| Compound | Space group | System | Theory | Remark | Lowest plasmon energy (best-conducting or mean polarization) [eV] |
|---|---|---|---|---|---|
| trigonal ScAl5N5 | P3m1, No. 156 | - | r²SCAN, for the best-conducting or the mean polarisation | above a zero of ε1 at 1.31 eV that is too damped to count | 12.09 |
| hexagonal YRhSn | P-62m, No. 189 | - | r²SCAN, for the best-conducting or the mean polarisation | above a zero of ε1 at 0.63 eV that is too damped to count | 14.44 |
| Ca2NiCuH6 | Fm-3m | - | r²SCAN, for the best-conducting or the mean polarisation | - | 1.41 |
| tetragonal AlTi7N8 | P4/mmm, No. 123 | - | r²SCAN, for the best-conducting or the mean polarisation | - | 2.62 |
| tetragonal PbCuOSe | P4/nmm, No. 129 | - | r²SCAN, for the best-conducting or the mean polarisation | - | 1.59 |
| cubic Mg3AlHf12C4N12 | Im-3m, No. 229 | - | r²SCAN, for the best-conducting or the mean polarisation | above a zero of ε1 at 2.10 eV that is too damped to count | 20.30 |
| Rb12WO6 | R-3 | - | r²SCAN, for the best-conducting or the mean polarisation | - | 1.97 |
| cubic Ba4Rh6O19 | I23, No. 197 | wavelength: 633, thickness: 10 | r²SCAN, for the best-conducting or the mean polarisation | above a zero of ε1 at 1.61 eV that is too damped to count | 22.03 |
| tetragonal Ca4YO5 | I4/m, No. 87 | - | r²SCAN, for the best-conducting or the mean polarisation | - | 2.02 |
| orthorhombic Zr9S | Fddd, No. 70 | wavelength: 633, thickness: 10 | r²SCAN, for the best-conducting or the mean polarisation | above a zero of ε1 at 0.37 eV that is too damped to count | 17.38 |
| SmAl2C2 | Pnma | - | r²SCAN, for the best-conducting or the mean polarisation | above a zero of ε1 at 1.55 eV that is too damped to count | 17.74 |
| monoclinic zirconium tritelluride | P21/m, No. 11 | - | r²SCAN+D4, for the best-conducting or the mean polarisation | above a zero of ε1 at 2.37 eV that is too damped to count | 16.97 |
| tetragonal LiHf3N4 | I4/mmm, No. 139 | - | r²SCAN, for the best-conducting or the mean polarisation | - | 1.97 |
| orthorhombic Cu24MgAl7S32 | Cmm2, No. 35 | - | r²SCAN, for the best-conducting or the mean polarisation | - | 2.04 |
| triclinic Tb12P3Se10 | P-1, No. 2 | - | r²SCAN, for the best-conducting or the mean polarisation | above a zero of ε1 at 1.92 eV that is too damped to count | 17.11 |
| rhombohedral Bi3Se4 | R-3m, No. 166 | - | r²SCAN, for the best-conducting or the mean polarisation | above a zero of ε1 at 1.19 eV that is too damped to count | 16.71 |
| orthorhombic ordered Ta0.75Nb0.25S2 | Imm2, No. 44 | - | r²SCAN, for the best-conducting or the mean polarisation | - | 1.12 |
| hexagonal ordered CuSe0.75S0.25 | P63/mmc, No. 194 | wavelength: 1064, thickness: 10 | r²SCAN+rVV10, for the best-conducting or the mean polarisation | - | 1.61 |
| DyMg7 | I4/mmm | - | r²SCAN, for the best-conducting or the mean polarisation | - | 11.16 |
| tetragonal Pt2AlSi3 | P-4m2, No. 115 | - | r²SCAN, for the best-conducting or the mean polarisation | above a zero of ε1 at 2.10 eV that is too damped to count | 19.89 |
| rhombohedral Sc7O2N5 | R-3m, No. 166 | - | r²SCAN, for the best-conducting or the mean polarisation | - | 1.98 |
| tetragonal Mg3Cd5SbN | P4mm, No. 99 | wavelength: 800, thickness: 10 | r²SCAN, for the best-conducting or the mean polarisation | - | 11.59 |
| orthorhombic CaTa6O12 | Imm2, No. 44 | - | r²SCAN, for the best-conducting or the mean polarisation | above a zero of ε1 at 0.90 eV that is too damped to count | 12.71 |
| orthorhombic NaW3O8 | Amm2, No. 38 | - | r²SCAN, for the best-conducting or the mean polarisation | - | 2.49 |